{"compound": "Cr2B", "space_group": "I4/mcm", "method": "PBE", "enthalpy of formation [eV atom⁻¹]": -0.38}
{"compound": "CaIrSi", "space_group": "P213", "system": "(110) surface", "method": "r2SCAN", "surface energy [J/m2]": 1.11}
{"compound": "Zn2Pd2La", "space_group": "I4/mmm", "method": "r2SCAN", "magnetic moment [μB per atom]": 0.00}
{"compound": "GaSe doped to 10^18.4 cm⁻³ with cadmium and grown at 900 °C with the anion chemical potential a fraction 0.5 of the way from the anion-poor to the anion-rich limit", "method": "Our DFT code (r2SCAN)", "log₁₀(p/cm⁻³)": 17.78, "log10 of the compensating charge density in e/cm³": 15.99, "solute supersaturation Δμ [eV]": -0.0285}
{"compound": "cubic perovskite CsCaCl3", "space_group": "Pm-3m", "method": "TASK", "theoretical E_g,dir^TASK − E_g,fund^TASK [eV]": 0.20}
{"compound": "beryllium silicate", "space_group": "I-42d", "method": "r2SCAN", "stabilisation energy of the self-trapped hole relative to the delocalised hole [eV]": 0.85, "position of the hole polaron level relative to the valence band edge [eV]": 2.22}
{"compound": "GaCu2LaSe4", "space_group": "I-42m", "method": "HSE06", "theoretical minimum direct energy gap [eV]": 0.86}
{"compound": "gadolinium oxybromide", "space_group": "P-6m2", "system": "face: (0 0 1)", "method": "r2SCAN", "area-weighted mean surface energy from the Wulff construction [J/m2]": 0.50, "percentage area of the main crystallographic form in the equilibrium habit [%]": 37, "degree of flatness of the equilibrium particle shape": 2.54, "elongation of the Wulff shape": 1, "formation energy of a 5 nm nanoparticle [eV atom⁻¹]": -2.859, "area fraction of {0001} facets in the Wulff shape [%]": 37}
{"compound": "α-PbO2", "space_group": "Pbcn", "system": "(010) surface", "method": "r2SCAN+rVV10", "surface energy [J/m2]": 1.25}
{"compound": "LaRbSe2", "space_group": "R-3m", "system": "As_Se defect", "method": "r2SCAN+rVV10", "room-temperature emission bandwidth [eV]": 0.37, "defect Huang-Rhys factor S": 24.1}
{"compound": "W2NaCs3O8", "space_group": "P-3m1", "method": "DD-r2SCANH with spin-orbit coupling", "offset of the lowest direct gap above the band gap computed with DD-r²SCANH [eV]": 0.09}
{"compound": "Al3InAsSb3/AlGa3Sb4 heterostructure with a cation-first interface and +0% strain in AlGa3Sb4", "method": "VASP (PBE)", "remark": "positive if it keeps its carrier in the second material", "valence band offset [eV]": 0.278, "conduction band offset (CBO) [eV]": -0.0462}